r2SCAN run on CaAg2As2 [I4/mmm, #139] finished: formation energy per atom = -0.45 eV per atom
r2SCAN run on Sr3In11 [Immm, #71] finished: formation energy per atom = -0.42 eV per atom
r2SCAN run on Bi2Sn2Te5 [P-3m1, #164] finished: formation energy per atom = -0.27 eV per atom
r²SCAN+U+rVV10 run on cubic potassium manganese trichloride finished: formation energy per atom = -1.89 eV per atom; vs expt.: KMnCl3 (phase not stated): formation enthalpy = -223.4 kcal/mol (298 K, solution calorimetry)
r2SCAN run on CuNi3O4 [I4/mmm] finished: formation energy per atom = -1.00 eV per atom
r2SCAN run on Ba3TiO5 [Amm2, #38] finished: formation energy per atom = -3.15 eV per atom
r2SCAN run on MnRhAl2 [P4/mmm, #123] finished: formation energy per atom = -0.71 eV per atom
r²SCAN+rVV10 run on HgCdSiTe4 [Pc, #7] finished: formation energy per atom = -0.24 eV per atom
r²SCAN+rVV10 run on NaBeBO3 [P63/m, #176] finished: formation energy per atom = -2.62 eV per atom
r2SCAN run on Pb2DySbO6 [R-3] finished: formation energy per atom = -2.07 eV per atom
r2SCAN run on NaRh3Ga2 [P6/mmm, #191] finished: formation energy per atom = -0.33 eV per atom
r2SCAN run on Rb3Au3Sb2 [R-3m, #166] finished: formation energy per atom = -0.55 eV per atom